Within rev-vdW-DF2, one Rh adatom on H-terminated Ru(0001) with H in every fcc hollow (remark: the same calculation in r2SCAN+rVV10 missed its lab check on metal adatoms) is found to have an atomic adsorption energy with respect to the isolated atom (negative means binding) of -4.414 eV.
C at the Σ11 (332)[1-10] symmetric tilt grain boundary in bcc Mo (1.07 solute atoms per nm²) was studied in DFT (r2SCAN) (remark: this method missed its lab check), where its impurity segregation energy at its preferred segregation site, relative to its preferred site in bulk molybdenum (negative if bound) equals -2.14 eV.
Within harmonic transition-state theory on RPBE//rev-vdW-DF2, the dissociation of adsorbed WO2Cl into adsorbed WO2 and Cl on W(110) is found to have a log10 of the forward rate coefficient in s⁻¹ at 200 °C of 5.3, a log10 of the forward rate coefficient in s⁻¹ at 300 °C of 6.5, a log10 of the forward rate coefficient in s⁻¹ at 400 °C of 7.4 and a log10 of the reverse rate coefficient in s⁻¹ per surface site at 300 °C, for unit coverages of the reacting species of 3.4.
An N atom (bonded to 2 C and Hf) of intact adsorbed Hf(NMe2)4 on bare Rh(111) surface (surface coverage 1.01 nm⁻²) was studied in RPBE ΔSCF on r2SCAN+rVV10 geometries (remark: its lab check passed, but had no case like this; the hole is probably overscreened in this small cell; a charge-transfer final state, so the main line may lie higher), where its binding energy Eb of the nitrogen 1s level with respect to the Fermi energy after calibration to one experimental line equals 397.93 eV.
Within ωB97M-V//ωB97X-D3(BJ), the gas-phase dissociation EtSH⁻ (in loosely held pieces) → CH2SH + CH3⁻ (parent molecule: ethanethiol) (remark: not checked against measurements; the ion is at best metastable) is found to have an energy of dissociation at 0 K of 2.81 eV.
Within HSE06 on r2SCAN geometries, an O atom (bonded to 1 In and 2 Zn at 1.87 to 2.06 Å) in amorphous form of InGaZnO4 (quenched sample no. 8, free of defects) (remark: such values missed their lab check; a learned potential made the glass) is found to have an oxygen-17 quadrupolar coupling C_Q of 5.33 MHz.
Within DFT-PBEsol, polar orthorhombic (Pca21) Hf0.5Zr0.5O2 with uncompensated vacancies on 1.56% of the O sites ((001) film at 0% biaxial strain, one quasi-random Hf16Zr16O63 cell) (remark: not checked against measurements) is found to have a lattice parameter a of 5.241 Å, a unit-cell edge b of 5.034 Å and a cell length c of 5.047 Å.
Within transition-state theory on optB88-vdW//r2SCAN+rVV10, the reaction Mo(PhEt)2 → Mo(PhEt)* + PhEt* (Mo(PhEt)2 = bis(ethylbenzene)molybdenum) at a full inhibitor layer of butylphosphonic acid (bound by BuPO3H2 → PC4H10O3* + ½ H2; 5.6 per nm²), less one molecule per cell, on pristine TiN(100) (in-plane cell area 1.78 nm², pressure of the gas 10 Pa) (remark: not checked against measurements; a structure isn't fully relaxed; a surface atom is drawn up, over an unknown barrier; from a constrained structure, not a true saddle; its electronic state is in doubt; the top may be a constrained point on the way into the layer; with estimated vibrations) is found to have a common logarithm of the forward reaction rate coefficient (per second, from the adsorbed state) at 250 °C of -65.6.
gaseous LiBr (name: lithium bromide) was studied in binary-encounter-Bethe (BEB) theory on Hartree-Fock orbitals with an ωB97M-V threshold (remark: not checked against measurements), where its total electron ionization cross section at 70 eV equals 7.21 Å², its total electron ionization cross section at 100 eV equals 6.48 Å², its total electron ionization cross section at 200 eV equals 4.63 Å², its total electron ionization cross section at 500 eV equals 2.51 Å² and its total electron ionization cross section at 1000 eV equals 1.48 Å².
Within hybrid DFT (HSE06), P on O's site in α-Ga2O3 (space group R-3c) is found to have a shortest P–O bond length, q = +3 of 1.64 Å, a displacement of P from the lattice site in charge state +3 of 1.32 Å, a shortest P–O bond length, q = +1 of 1.71 Å, a displacement of P from the lattice site in charge state +1 of 0.87 Å, a shortest P–Ga bond length, q = -1 of 2.15 Å and a displacement of P from the lattice site in charge state -1 of 0.06 Å.
Within hybrid DFT (HSE06), a Sc(i) center in Si (lowest-energy configuration for each charge state) (remark: the spin is unsure; a charge isn't stable at this strain) is found to have a (+1/0) transition level above the valence band maximum under +2% biaxial (001) in-plane strain, for the lowest-energy orientation of 0.837 eV.
Within r2SCAN+rVV10, the reaction O-HfCl3* + N2H4 → O-HfCl2(NHNH2)* + HCl (co-reactant's ligand exchange; following O-H* + HfCl4 → O-HfCl3* + HCl; the grafted Hf is bonded to one O and one OH of the surface) on SiO2(101) surface (α-cristobalite) bearing 4.9 OH/nm² as single silanols (lateral cell area of 1.63 nm²) (remark: the saddle may be that of another motion) is found to have a d(Hf–N) at the TS (bond formed) of 2.05 Å, a d(H–O) at the TS (bond formed) of 1.01 Å, a d(H–Cl) at the TS (bond formed) of 1.34 Å, a TS bond length of the N–H bond that is cleaved of 1.69 Å, a TS bond length of the O–H bond that is cleaved of 1.61 Å and a TS bond length of the Hf–Cl bond that is cleaved of 4.31 Å.
Within DFT (r2SCAN), fluorine hopping between interstitial positions in TiSi2 (space group Cmcm) (F adjacent to 2 Si and 1 Ti at the highest saddle for diffusion parallel to the (010) plane) (remark: rough, from a coarse k-mesh) is found to have a relaxation volume ΔV_rel of 15.9 Å^3.
an M-phase (P21/c) ZrO2 (011) film with 6 layers of metal ions and vacuum on both sides (without adsorbed species) was studied in r2SCAN+rVV10 (remark: this method missed its lab check), where its expansion (+) or contraction (−) of the 1–2 cation layer spacing relative to bulk (numbering starts at the outermost layer, both faces averaged) equals -17.9 %, its expansion (+) or contraction (−) of the 2–3 cation layer spacing relative to bulk (numbering starts at the outermost layer, both faces averaged) equals 6.9 % and its expansion (+) or contraction (−) of the 3–4 cation layer spacing relative to bulk (numbering starts at the outermost layer, both faces averaged) equals -5.9 %.
Ni(CH2CHCH2)2(ads) → Ni(CH2CHCH2)(ads) + CH2CHCH2(ads) on mixed-terminated (Al/Ni) NiAl(110) was studied in RPBE//rev-vdW-DF2 (remark: the top lies below the separated reactants or products), where its saddle-point energy with respect to the gaseous reactant equals 0.49 eV.
RuCp2 adsorbed on fluorinated rutile SnO2(110), with 4.7 terminal F and 4.7 bridging F per nm² (adsorbed as the whole molecule, 0.78 per square nanometre) was studied in r2SCAN+rVV10 (remark: the gap nearly closes, so it's sensitive to the cell and method), where its nearest nonbonded approach of adsorbate H to surface F equals 2.52 Å and its largest Δd(Ru-C) on adsorption equals 0.044 Å.
a cluster of 6 Rh atoms on the bare GaN(10-10) surface (unreacted adsorbed state) was studied in r2SCAN+rVV10 (remark: this method missed its lab check; a larger cell may hold a lower, longer shape; the flat form isn't level), where its energy of the heaped or upright form less the flat-lying form equals 0.30 eV.
Within RPBE//rev-vdW-DF2, dissociation of adsorbed BBB into B2* and B* on Si-terminated NiSi2(111) (remark: not checked against measurements; the surface itself rearranges) is found to have a reaction energy relative to isolated adsorbed species, without coadsorbate interactions of 0.94 eV.
the aqueous conversion of [Co(C2H6O7P2)(H2O)4] (octahedral, quartet, ligand bound by 2 phosphoryl O, protonated at alcohol O and phosphoryl O ×2) to [Co(C2H6O7P2)(H2O)3] (octahedral, quartet, ligand bound by 1 alcohol OH and 2 phosphoryl O, protonated at coordinated alcohol O and phosphoryl O ×2) (balanced by liquid water; ligand, in any protonation state: 1-hydroxyethane-1,1-diphosphonate) was studied in LC-ωPBE-D3(BJ)/SMD//B3LYP-D4 with no outer waters (remark: not checked against measurements), where its standard Gibbs energy change (ΔG°, 25 °C) equals -1.2 kJ/mol.
the reaction in which HO2⁻ in water oxidizes the silicon–silicon bond of the Si model cluster SiH2(OH)-SiH(SiH3)2 (1 M etchant, +3 explicit H2O, multi-step oxidation) was studied in r2SCAN-D4/SMD//B3LYP-D4 (remark: this method missed its lab check), where its overall free-energy barrier ΔG‡ (25 °C, largest climb from the reactants or any earlier minimum) equals 32.2 kJ/mol and its log10 of the Eyring rate constant per bond (s⁻¹) at 25 °C and 1 M etchant equals 7.1.
Within HSE06-D3(BJ)//r2SCAN+rVV10, the reaction SiH2(g) + H* → SiH3* (insertion in a surface bond) at a surface Si atom on H-covered Si0.5Ge0.5(001)-2×1, coherently strained to Si (−2.0% in-plane strain) (lateral cell area of 2.36 nm²) (remark: not checked against measurements; a structure isn't fully relaxed; one random arrangement of the alloy) is found to have a reaction energy relative to the separated reactants of -3.05 eV.
gaseous RhCl(PF3)2⁻ (doublet, anion of: chlorobis(trifluorophosphine)rhodium) was studied in ωB97X-D3(BJ), where its zero-point energy EZP equals 0.578 eV.
dissociation of adsorbed CH3OH into CH3O* and H* on Si-terminated TaSi2(10-12) was studied in harmonic transition-state theory on r2SCAN+rVV10//rev-vdW-DF2 (remark: the same calculation in rev-vdW-DF2 missed its lab check on barriers; the surface itself rearranges), where its log10 of the forward rate coefficient in s⁻¹ at 200 °C equals 9.4, its log10 of the forward rate coefficient in s⁻¹ at 300 °C equals 10.1, its log10 of the forward rate coefficient in s⁻¹ at 400 °C equals 10.6, its log10 of the reverse rate coefficient in s⁻¹ per surface site at 300 °C, for unit coverages of the reacting species equals -1.7 and its log10 γ at 300 °C, γ = reaction probability per gas-surface collision equals -0.9.
Within rev-vdW-DF2, CH3_S defect in free-standing single-layer 2H-MoS2 (remark: the same atoms are lower as another defect; a lower bound, as the guest's own compounds aren't counted; not checked against measurements) is found to have a zero-charge formation energy under molybdenum-rich conditions, with carbon from graphite and hydrogen from H2 gas of 1.78 eV and a zero-charge formation energy under sulfur-rich conditions, with carbon from graphite and hydrogen from H2 gas of 3.11 eV.
A Zn(i) center in GaSb was studied in DD-RSH-CAM (remark: a lower state may be missing; this method missed its lab check), where its highest stable charge state equals 1 e and its minimum stable charge state equals 0.00 e.
Interstitial Ar in h-BN (space group P63/mmc) (with the pure elements as reservoirs) was studied in hybrid DFT (HSE06) (remark: a lower state may be missing; not checked against measurements), where its formation energy with the Fermi level at midgap equals 4.51 eV, its equilibrium charge state for a mid-gap Fermi level equals 0.00 e and its formation energy in the 0 charge state with the Fermi level at the valence band maximum equals 4.51 eV.
aqueous [MoF4(H2O)2]⁻ (octahedral, quartet) was studied in ωB97M-V/SMD//B3LYP-D4 with no outer waters, where its minimum Mo–F Wiberg bond order equals 0.44, its largest Mo–F Wiberg bond order equals 0.49 and its WBI for the Mo–O_water bond equals 0.27.
An In atom (in CH3In; bonded to C, and to 2 Ru and 2 Al of the surface) of reacted InMe3 (split into CH3In (on Al and Ru) and 2 × CH3 (on Al and Ru)) on pristine RuAl(110) (surface coverage 1.00 nm⁻²) was studied in RPBE ΔSCF on r2SCAN+rVV10 geometries (remark: not checked against measurements; other products may be lower), where its core-level In 3d5/2 binding-energy shift (relative to In bonded to 3 C in gaseous InMe3, after adding the adsorbate-free surface's work function) equals -2.02 eV.
Within optB88-vdW//r2SCAN+rVV10, the reaction N-H* + SiMe2(nOct)(NMe2) → N-SiMe2(nOct)* + HNMe2 (SiMe2(nOct)(NMe2) = (dimethylamino)dimethyl(octyl)silane) on amorphous Si3N4, surface groups: 4.3 NH2/nm² + 4.3 NH/nm² (slab cell with a surface area of 2.33 nm²) (remark: r2SCAN+rVV10 missed its lab check on barriers; its edge-sharing tetrahedra may be unusually reactive; one patch of a glass that a learned potential made; the slab has a lower form) is found to have an activation energy from the adsorbed state of 1.45 eV and a transition-state energy referenced to the reactants at infinite separation of 0.11 eV.
the TS for gas-phase activation of H2 by IrCl3 via oxidative addition to form IrH2Cl3 (triplet channel, reaction step 2 of 2) was studied in ωB97X-D3(BJ), where its d(H–H) of the breaking bond equals 2.21 Å, its Mayer bond order of the breaking H–H bond equals 0.00, its Ir-H distance, shorter of the reaction's new bonds equals 1.55 Å, its iridium–hydrogen Mayer bond order for the shorter bond formed during the reaction equals 0.91, its iridium–hydrogen distance of the longer bond formed during the reaction equals 1.57 Å and its Mayer bond order of the longer Ir-H bond formed in the reaction equals 0.87.
Within BEEF-vdW on rescaled rev-vdW-DF2 geometries, substitutional Hf at a site 2.3 Å below the Pt(111) surface (remark: the same calculation in rev-vdW-DF2 missed its lab check on pure metals) is found to have a Hf_Pt defect formation energy with chemical potentials from solid Hf and solid Pt of -4.92 eV and a segregation energy ΔE_seg referenced to a like site 4.6 Å beneath the surface (negative values favour this site) of -0.39 eV.
an isolated pair of neutral Y and Pt atoms (lowest electronic state found, the interaction energy over the bare nuclei's repulsion) was studied in scalar-relativistic r2SCAN (remark: not checked against measurements), where its screening function of the repulsive pair potential at 0.35 Å equals 0.0821, its screening function of the repulsive pair potential at 0.4 Å equals 0.0646, its screening function of the repulsive pair potential at 0.45 Å equals 0.0509, its screening function of the repulsive pair potential at 0.5 Å equals 0.0401, its screening function of the repulsive pair potential at 0.6 Å equals 0.0258 and its screening function of the repulsive pair potential at 0.7 Å equals 0.0174.